| Compound | Space group | Functional | Result |
|---|---|---|---|
| PuHI2 | R3m | r²SCAN+rVV10 | average Pu Bader charge 1.71 e; average H Bader charge -0.58 e; average I Bader charge -0.56 e |
| Zr4InN2 | Cmcm, #63 | r²SCAN | average Zr Bader charge 1.38 e; average In Bader charge -1.59 e; average N Bader charge -1.96 e |
| BaPdTeO6 | P312, #149 | r²SCAN | average Ba Bader charge 1.72 e; average Pd Bader charge 1.52 e; average Te Bader charge 3.36 e; average O Bader charge -1.10 e |
| Y3Co7Zn2 | R-3m, #166 | r²SCAN | average Y Bader charge 1.56 e; average Co Bader charge -0.59 e; average Zn Bader charge -0.28 e |
| Bi2AuO5 | P4/ncc, #130 | r²SCAN | average Bi Bader charge 2.08 e; average Au Bader charge 1.17 e; average O Bader charge -1.06 e |
| Ba2MgIrO6 | Fm-3m | r²SCAN | average Ba Bader charge 1.59 e; average Mg Bader charge 1.77 e; average Ir Bader charge 2.24 e; average O Bader charge -1.20 e |
| TiTaW2 | F-43m, #216 | r²SCAN | average Ti Bader charge 1.15 e; average Ta Bader charge 0.37 e; average W Bader charge -0.76 e |
| ThP | Fm-3m | r²SCAN | average Th Bader charge 1.90 e; average P Bader charge -1.90 e |